Calculated properties

r²SCAN gives a Zn atom (bonded to 4 O; 3.29 Å from the defect) at interstitial H (charge -1; as H on metal; nearest metals In at 1.8 Å, Zn at 2.1 Å, In at 2.8 Å, Ga at 3.1 Å and Zn at 3.3 Å) in melt-quenched amorphous InGaZnO4 (quench rate 270 K/ps) (remark: such values missed their lab check; a learned potential made the glass; usually not the lowest form at this charge; includes a lasting rearrangement of the glass) a ⁶⁷Zn quadrupole coupling C_Q (eQV_zz/h) of 24.9 MHz and an asymmetry parameter η of the electric field gradient tensor of 0.89.